Calculated properties

DFT-HSE06 run on cubic double perovskite AlNbO6Sr2, biaxial ε_∥ = -1.5%, (001) plane (remark: doubtful) finished: hole mass (harmonic mean over directions) = 1.118 m_e
DFT-r2SCAN run on PtZn7 (Fm-3m, no. 225), biaxial ε_∥ = +0.5%, (110) plane finished: longest distance from Pt to its first shell of neighbours = 2.720 Å